Calculated properties

Task: estimate the RPBE//rev-vdW-DF2 result for the reaction Ru(CH3)Cp(CO)2* + O* → Ru(CH3)(CO)2* + cyclo[CH(O)CHCHCHCH]* on Ru(0001) (remark: only an estimate, as no saddle converged).
Answer: activation barrier with respect to the separately adsorbed reactants 1.93 eV

Task: estimate the r2SCAN+rVV10//rev-vdW-DF2 result for the reaction of adsorbed NH₃ with adsorbed Cl to give adsorbed NH₂ and adsorbed HCl on Mo(110) pre-covered with 5.3 Cl atoms per nm² (cell cross-section 1.12 nm^2) (remark: the same calculation in rev-vdW-DF2 missed its lab check on clean surfaces' barriers; the layer rearranges into a higher form than its reference, and a lower one may exist; a lower minimum lies just before the saddle).
Answer: activation barrier with respect to the separately adsorbed reactants 1.73 eV